DFT results

Calculations on a (100)-oriented surface of Zn9CaSr2 (#12) (13.5 Å slab) with r²SCAN yield a vacuum work function of 2.84 eV.
With PBEsol, we obtain for a thin film exposing the (110) face of Pd2Ba3Ge4 (thickness ≈ 8 Å, indices referred to the ordered cell, Zn substituted for the outermost Pd) a vacuum work function of 3.06 eV.
With AM05, we obtain for a (110)-oriented surface of Ga5YLa4 (#123) (10.3 Å slab) a vacuum work function of 2.27 eV.
Calculations on a (0001)-oriented surface of copper germanide (#194) (12.5 Å slab) with PBEsol+D3(BJ) yield a vacuum work function of 4.75 eV. Experiment gives Cu3Ge (ε1 (orthorhombic), Pmmn) a work function of 4.47 eV (film, epitaxial on c-plane sapphire, twinned, average over surface, KPFM).
With HSE06, we obtain for a (110)-oriented surface of Pt4Rh4V (#139) (17.3 Å slab) a vacuum work function of 5.14 eV.
Calculations on a (110)-oriented surface of GaPdY2 (#225) (9.9 Å slab) with HSE06 yield a vacuum work function of 3.38 eV.
Calculations on a (110)-oriented surface of AuZr2B2 (#65) (12.2 Å slab) with optB88-vdW yield a vacuum work function of 3.76 eV.
With PBEsol, we obtain for a thin film exposing the (110) face of AgFeZr4 (around 9 angstroms thick, outermost zirconium swapped out for tantalum) a vacuum work function of 3.77 eV.
With r²SCAN+SOC, we obtain for a (101)-oriented surface of InAgBa4 (#123) (15.9 Å slab) a vacuum work function of 2.25 eV.
With HSE06, we obtain for a (110) film of Ti4CuZn (about 10 Å thick, with Ni for the outermost Cu) (remark: doubtful: the cells may be in different spin or electronic states, so their differences needn't come from the stated change) a vacuum work function of 3.85 eV.
Calculations on a (110)-oriented surface of LaMg8 (#139) (6.8 Å slab) with LDA yield a vacuum work function of 3.54 eV.
With r²SCAN, we obtain for the (110) surface of Nb4Ir5Zn (P4/mmm) (8.1 Å film) a vacuum work function of 4.54 eV.
With PBEsol, we obtain for the (100) surface of Sc2Ti2Ge2N (I4/mmm) (4.0 Å film) a vacuum work function of 3.35 eV.
With r²SCAN, we obtain for the (100) surface of TiPt7 (I4/mmm) (7.8 Å film) a vacuum work function of 5.27 eV.
With WC, we obtain for the (001) surface of Ta3Al2C (P4132) (3.5 Å film) a vacuum work function of 4.02 eV.
Calculations on the (10-10) surface of Ag5Al (P-62m) (4.3 Å film) with r²SCAN (remark: doubtful) yield a vacuum work function of 4.14 eV.
Calculations on a (100)-oriented surface of Al2Ti2Hf (#127) (11.1 Å slab) with optB88-vdW yield a vacuum work function of 4.08 eV.
Calculations on the (001) surface of Nb2Sn (I4/mmm) (4.5 Å film) with MVS yield a vacuum work function of 3.30 eV.
With r²SCAN, we obtain for a (100)-oriented surface of AlFe2 (#139) (4.3 Å slab) a vacuum work function of 3.87 eV.
Calculations on the (10-10) surface of Cu4Zn3Al2 (P-3m1) (14.3 Å film) with HSE06 (remark: doubtful: the cells may differ in a second way, such as a distortion that only some of them made, so their differences needn't come from the stated change) yield a vacuum work function of 4.27 eV.
With PBEsol, we obtain for a (110)-oriented surface of WTaSi4 (#123) (11.4 Å slab) a vacuum work function of 4.30 eV.
Calculations on a (110)-oriented surface of Al3Co2Nb (#123) (6.0 Å slab) with MS-PBEl yield a vacuum work function of 4.44 eV.
Calculations on a (10-10)-oriented surface of InNi2Y (#194) (7.5 Å slab) with HSE12s yield a vacuum work function of 3.51 eV.
Calculations on the (100) surface of Pd2Al (Pnma) (10.8 Å film) with PBEsol yield a vacuum work function of 4.37 eV.